Computed values

crystal	case	theory	E_vac − E_VBM [eV]
CaPS3	freestanding sheet	N12-SX	7.55